{"compound": "gas-phase silyl group transfer between Ni(CH2CHCH2)2 and SiH4 producing Ni(CH2CHCH2)(SiH3) and CH3CHCH2", "method": "transition-state theory with Eckart tunneling on r²SCAN-D4//ωB97X-D3(BJ)", "remark": "not checked against measurements", "log10 k_HPL at 100 °C (k in cm³/molecule/s)": -22.1, "log10 k_HPL at 200 °C (k in cm³/molecule/s)": -18.7, "log10 k_HPL at 300 °C (k in cm³/molecule/s)": -16.7, "log10 k_HPL at 400 °C (k in cm³/molecule/s)": -15.8}
{"compound": "gaseous AsEt", "system": "name: ethylarsenic", "method": "ωB97M-V//ωB97X-D3(BJ)", "As 4p character of the excess-electron orbital in the relaxed anion [%]": 93, "RMS orbital radius of the additional electron in the relaxed negative ion [Å]": 1.9}
{"compound": "adjacent top–bottom Se vacancy pair in free-standing monolayer 1T-PtSe2", "method": "rev-vdW-DF2", "stable charge state at midgap Fermi level [e]": 0.00}
{"compound": "single layer of NbOI2-type NbOI2", "system": "subjected to +2% biaxial strain, after structural optimization of a polar input geometry", "method": "DFT (LDA)", "remark": "not checked against measurements", "2D stress along the metal-oxygen chain axis (positive if tensile) [N/m]": 2.70, "2D stress along the halogen-bridged axis (positive if tensile) [N/m]": 1.42}